DFT-LDA run on (100) Li2TlAsS4 surface (space group I-42m, No. 121), t_film = 16.5 Å finished: E_vac − E_CBM = 4.66 eV
DFT (PBEsol) run on (010) YNbN2O surface (space group Pmc2_1, No. 26), t_film = 18.5 Å finished: E_vac − E_CBM = 3.24 eV
HSE06 hybrid DFT run on (11-20) Pb3Sn2STe4 surface (space group R3m, No. 160), t_film = 6.7 Å finished: E_vac − E_CBM = 3.89 eV
HSE06 hybrid DFT run on (100) Ba2MgP2 surface (space group Cmc2_1, No. 36), t_film = 6.6 Å finished: E_vac − E_CBM = 2.73 eV
HISS run on (11-20) MgLa2VO6 surface (space group R-3, No. 148), t_film = 11.1 Å (remark: doubtful: this k-mesh is coarse for a metal) finished: E_vac − E_CBM = 2.76 eV
DFT (PBEsol) run on (100) K2CdGeSe4 surface (space group I-4, No. 82), t_film = 3.8 Å finished: E_vac − E_CBM = 3.50 eV
rVV10 run on MoReS4 (space group Pm, No. 6), nanosheet, 2L finished: E_vac − E_CBM = 4.64 eV
HSE06 hybrid DFT run on ordered Sn0.5Ge0.5Bi2Te4 (space group P2/m, No. 10), nanosheet, 1L finished: E_vac − E_CBM = 4.15 eV
HSE06 hybrid DFT run on (11-20) RbLiTeCl6 surface (space group P312, No. 149), t_film = 6.6 Å finished: E_vac − E_CBM = 4.53 eV
DFT (PBEsol) run on (010) MgCdZnTe3 surface (space group Cm, No. 8), t_film = 4.5 Å finished: E_vac − E_CBM = 3.18 eV
rMS-RPBEl run on AgHg2AlSe4 (space group I-42m), (100) surface, 12.0 Å film finished: E_vac − E_CBM = 4.74 eV
r2SCAN meta-GGA run on PdAgO2 (space group C2/m), (100) surface, 11.5 Å film finished: E_vac − E_CBM = 3.93 eV
mTASK run on (010) Ca2AlTaO6 surface (space group P2_1/c, No. 14), t_film = 8.1 Å finished: E_vac − E_CBM = 1.09 eV
sX-LDA run on Rb2NaRhBr6, (10-10) slab, around 13 Å in thickness, indices relative to the ordered structure's axes finished: E_vac − E_CBM = 3.57 eV
r2SCAN meta-GGA run on (010) ordered Ge0.5Si0.5O2 surface (space group Cmmm, No. 65), t_film = 12.3 Å finished: E_vac − E_CBM = 4.97 eV
r2SCAN+D3(BJ) run on Ga4TeS3 (space group Cm), sheet, 1 layer (remark: doubtful) finished: E_vac − E_CBM = 3.50 eV
r2SCAN meta-GGA run on (100) Cu2SiS3 surface (space group Cmc2_1, No. 36), t_film = 16.2 Å finished: E_vac − E_CBM = 3.45 eV
HISS run on (010) YMoN3 surface (space group P2_1/m, No. 11), t_film = 7.3 Å finished: E_vac − E_CBM = 2.42 eV
HSEsol run on InAl3N2P2 (space group P3m1), (11-20) surface, 8.8 Å film finished: E_vac − E_CBM = 3.96 eV
rVV10 run on ordered In0.25Ga0.75Se0.875S0.125 (space group Cm, No. 8), nanosheet, 2L (remark: doubtful) finished: E_vac − E_CBM = 4.64 eV
OFR2 run on KLiZnO2 (space group C2/m), (100) surface, 9.3 Å film finished: E_vac − E_CBM = 1.15 eV
rev-vdW-DF2 run on (11-20) ordered In0.25Al0.75P0.5As0.5 surface (space group R3m, No. 160), t_film = 8.0 Å finished: E_vac − E_CBM = 4.13 eV
HSE06 hybrid DFT run on half-Heusler HfPtPb (space group F-43m), (110) surface, 4.5 Å film finished: E_vac − E_CBM = 3.60 eV
DFT (PBEsol) run on (100) Ga2BN3 surface (space group Imm2, No. 44), t_film = 4.4 Å finished: E_vac − E_CBM = 4.27 eV
BEEF-vdW run on ZrSn2PtSe8 (space group C2, No. 5), nanosheet, 2L finished: E_vac − E_CBM = 5.22 eV
rVV10 run on ordered WSe0.5Te1.5 (space group P2/m, No. 10), nanosheet, 4L finished: E_vac − E_CBM = 3.80 eV
BLYP run on RbTiSe2, (001) film, about 8 Å thick (on the ordered crystal's own axes) finished: E_vac − E_CBM = 3.45 eV
HSE12 run on (101) tetragonal MgF2 surface, t_film = 12.8 Å finished: E_vac − E_CBM = 1.58 eV
DFT-LDA run on (100) tetragonal BaO2 surface, t_film = 9.4 Å finished: E_vac − E_CBM = 1.88 eV
WC run on (001) ordered Si0.5Sn0.5 surface (space group P4_322, No. 95), H-capped slab of thickness 8.9 Å finished: E_vac − E_CBM = 3.69 eV
TASK run on InAl2As2Sb (space group I-4m2), (100) surface, 10.6 Å film finished: E_vac − E_CBM = 3.79 eV
HSE06 hybrid DFT run on In4AlP2Sb3 (space group Imm2), (010) surface, 6.6 Å film finished: E_vac − E_CBM = 4.45 eV